DFT results

[r2SCAN] zinc orthophosphate (No. 41): magnetic moment = 0.00 μB per atom
[r2SCAN] Pd8InBi2 (Immm): magnetic moment = 0.00 μB per atom
[r2SCAN] CaZr5C3 (P-3m1) (remark: the magnetic order is undecided): magnetic moment = 0.03 μB per atom
[r2SCAN] Ru4As3 (No. 62): magnetic moment = 0.00 μB per atom